Simulation summary

ZrB₂/SiGe (001)
functional: DFT-r2SCAN
interface energy: 1.90 J/m²

Ta(110) on O-ended PdCoO2(0001) (delafossite structure)
functional: r2SCAN+rVV10
spacing: 1.53 Å

NbPt₂/ZnO (0001̄)
functional: DFT-r2SCAN
interface energy: 0.72 J/m²

vertical ZrSe₂/MoSe₂ heterostructure of monolayers
functional: r2SCAN+rVV10
binding energy: 15.55 meV/Å²
spacing: 3.503 Å
interface dipole: 0.076 eV

rhombohedral Ga₂O₃ (011̄2) deposited on rhombohedral Al₂O₃ (011̄2), fit 2
functional: r2SCAN+rVV10 with HSE06 band edges
remark: this method missed its lab check
valence offset (film less substrate): 0.36 eV
conduction offset (film less substrate): -3.20 eV
experiment: the interface of Ga2O3 with Al2O3: valence band offset 0.48 eV (in size, film on (-201) Ga2O3, XPS), conduction band offset 1.65 eV (Al2O3's edge is the higher, film on (-201) Ga2O3, XPS)

film of orthorhombic Ba₂ZnSb₂ (010) on B3 AlSb (110)
functional: r2SCAN+rVV10
work of separation: 0.53 J/m²
shortest distance across: 2.84 Å
interface dipole: -1.78 eV

1L MoSSe (S side down) on a V (100) electrode
functional: r2SCAN+rVV10 with HSE06 band edges
remark: the sheet didn't stay whole; this method failed a lab check: a barrier's change between two contacts, against spectra
electron barrier: 1.236 eV
hole barrier: 0.711 eV

P6222 NbGe2(0001) on Fm-3m Co(111)
functional: r2SCAN+rVV10
work of separation: 4.05 J/m²
shortest distance across: 2.43 Å
contact potential: -0.87 eV

crystalline MoZrN₂/amorphous HfO₂ gate stack, with 2 O/nm² at the interface
functional: DFT-r2SCAN
remark: a learned potential made the glass; this method failed its lab check
effective work function: 4.175 eV

Pnma MoGe2(001) on P21/c ZrO2(11-1)
functional: r2SCAN+rVV10
remark: this method failed a lab check: work of separation
work of separation: 1.65 J/m²

Sr0.5Pb0.5HfO3/BaZr0.25Hf0.75O3 on BaZr0.25Hf0.75O3(001)
functional: a dielectric-dependent hybrid + SOC
remark: this method failed a lab check: barrier for electrons
electron barrier from the first layer into the second: 0.157 eV

β-Al1.25In0.25Ga0.5O3/β-Al0.75In0.25GaO3 on β-Al1.25In0.25Ga0.5O3(001)
functional: a dielectric-dependent hybrid + SOC
remark: this method failed a lab check: barrier for holes
hole barrier from the first layer into the second: -0.192 eV

ScNiGa₂/AlN (0001̄)
functional: DFT-r2SCAN
interface energy: 1.41 J/m²

cubic HfB₁₂ (110)/tetragonal AlInAs₂ (100) [zincblende (110)]
functional: r2SCAN+rVV10 with HSE06 band edges
remark: this method failed a lab check: a barrier's change between two metals on one substrate
electron barrier: 0.98 eV
hole barrier: 0.42 eV

rhombohedral MoS₂ (0001) deposited on rhombohedral NaScO₂ (0001)
functional: r2SCAN+rVV10 with HSE06 band edges
valence offset (film less substrate): -0.34 eV
conduction offset (film less substrate): -4.72 eV

CuZn/InP (001)
functional: r2SCAN with HSE06 band edges
remark: this method failed its lab check
electron barrier: 0.40 eV
hole barrier: 0.94 eV

1L SnS₂ on a Bi (0001) electrode
functional: r2SCAN+rVV10
unrelaxed work of separation: 0.314 J/m²
spacing: 3.171 Å
work function of the contact: 3.991 eV
change of vacuum level on adding the sheet: 1.142 eV

film of cubic Fe (110) on monoclinic TaAs₂ (201̄)
functional: r2SCAN+rVV10
work of separation: 3.50 J/m²
shortest distance across: 2.31 Å
contact potential: -0.17 eV

Ir (001) on an YF₃ (001) substrate
functional: r2SCAN+rVV10
remark: this method failed a lab check: a work of adhesion's change between two substrates
work of separation: 0.88 J/m²
work of adhesion (at most twice the metal's surface energy): 0.88 J/m²
contact angle: 139 degrees

R-3m GeSb2Te4(0001) on Cmcm SnSe(010)
functional: r2SCAN+rVV10
work of separation: 0.36 J/m²
shortest distance across: 3.43 Å
interface dipole: 0.02 eV

film of rhombohedral Ni₃Se₂ (101̄1) on tetragonal Ga₂AsP (100) [zincblende (110)]
functional: r2SCAN+rVV10
shortest distance across: 2.23 Å
interface dipole: -0.21 eV

B in place of Ge at the interface of NiGe(010) on Ge(001), 1.55×10¹⁴ per cm²
functional: DFT-r2SCAN
remark: the Fermi level reaches a band edge; an idealized interface; this method failed its lab check
electron barrier: 0.39 eV
hole barrier: -0.03 eV

film of β-DyH₂ (111) on monoclinic YNbO₄ (221̄)
functional: r2SCAN+rVV10
remark: this method failed a lab check: work of separation
work of separation: 1.91 J/m²

SiC (110) [F4̄3m] deposited on rhombohedral MnTiO₃ (101̄4)
functional: r2SCAN+rVV10 with HSE06 band edges
valence offset (film less substrate): 0.98 eV
conduction offset (film less substrate): -0.16 eV

film of orthorhombic Zr₃AlN (001) on TiSi₂ (111) [Fddd]
functional: r2SCAN+rVV10
work of separation: 3.05 J/m²
shortest distance across: 2.41 Å
contact potential: -0.62 eV

crystalline RuTa on amorphous ZrO2
functional: r2SCAN with HSE06 band edges
remark: a learned potential made the glass; doubtful
hole barrier: 4.045 eV

Rh(001) on TiO2-ended SrTiO3(001) (cubic perovskite structure)
functional: r2SCAN+rVV10
spacing: 2.14 Å

film of cubic LaSb (100) on monoclinic YNbO₄ (010)
functional: r2SCAN+rVV10
shortest distance across: 2.42 Å
interface dipole: -0.01 eV

Al₀.₄₃₇₅Ga₀.₅₆₂₅As₀.₆₈₇₅P₀.₃₁₂₅/InAlP (In fraction 0.625) interface, (001) orientation, at the in-plane lattice constant of GaAs
functional: HSE06 + SOC
electron barrier from the first layer into the second: 0.018 eV
hole barrier from the first layer into the second: 0.285 eV
computed first layer's gap: 1.882 eV
computed second layer's gap: 2.185 eV

ZrGa₂/AlGaSb₂ (001)
functional: r2SCAN with HSE06 band edges
remark: this method failed its lab check
electron barrier: 0.52 eV
hole barrier: 0.33 eV

crystalline HfZrN₂/amorphous HfO₂ gate stack, with 2 O/nm² at the interface
functional: DFT-r2SCAN
remark: a learned potential made the glass; this method failed its lab check
effective work function: 4.034 eV

Al3Sc(111) on SiC(11−20) (4H structure)
functional: r2SCAN+rVV10 with HSE06 band edges
electron barrier: 1.34 eV